Calculated properties

PBE+D3(BJ) gives a sheet of Bi2O2ClBr in P21/m, No. 11 (1-layer) a VBM depth below vacuum of 7.3 eV.
GGA-PBE gives a (11-20) film of Ge3C (around 7 Å in thickness) a VBM depth below vacuum of 4.5 eV.
rVV10 gives a sheet of SnNbS3Se in Cm, No. 8 (thickness of 2 layers) a VBM depth below vacuum of 5.8 eV.
GGA-PBEsol gives a wurtzite SiC(10-10) slab (H-terminated 16.0 Å slab) a VBM depth below vacuum of 4.9 eV.
PBE0@PBE predicts that a sheet of ZnCdCl2Br2 in Cm, No. 8 (1-layer) has a VBM depth below vacuum of 8.4 eV.
WC predicts that the (100) surface of Zn4Se2TeS in I-42m (14.2 Å film) has a VBM depth below vacuum of 4.7 eV.
GGA-PBE gives the (10-10) surface of InAlO3 in P63/mmc (11.3 Å film) a VBM depth below vacuum of 5.7 eV.
GGA-PBEsol predicts that the (11-20) surface of BeZn3S3Se in R3m (7.5 Å film) has a VBM depth below vacuum of 6.0 eV.
r²SCAN gives a hexagonal InN(10-10) slab (12.3 Å thick) a VBM depth below vacuum of 5.2 eV.
revPBE gives the (001) facet of high-temperature clinoenstatite (MgSiO3) in C2/c, No. 15 (7.4 Å thick) a VBM depth below vacuum of 5.7 eV.
WC gives an InBP2(11-20) slab in P3m1, No. 156 (7.3 Å thick) a VBM depth below vacuum of 4.9 eV.
GGA-PBE predicts that a TiHfO4(100) slab in Pmma, No. 51 (7.8 Å thick) has a VBM depth below vacuum of 6.8 eV.
r²SCAN predicts that a sheet of PbSiCS in R3m, No. 160 (thickness of 2 layers) (remark: doubtful) has a VBM depth below vacuum of 4.2 eV.
PBEsol+D3(BJ) predicts that a sheet of Janus SnSSe (thickness of 2 layers) (remark: doubtful) has a VBM depth below vacuum of 6.0 eV.
PBEsol+D3(BJ) predicts that a HgCd2STe2(010) slab in Imm2, No. 44 (8.9 Å thick) has a VBM depth below vacuum of 5.3 eV.
HSE06@PBE gives a rutile HfO2(001) slab in P42/mnm, No. 136 (6.4 Å thick) a VBM depth below vacuum of 7.7 eV.